Within PET-OMat-S (machine-learned potential), the (11-20) surface plane of trigonal CCrMoN [P3m1] (7.0 Å thick film) is found to have a surface energy per unit area of 2.1 J/m2.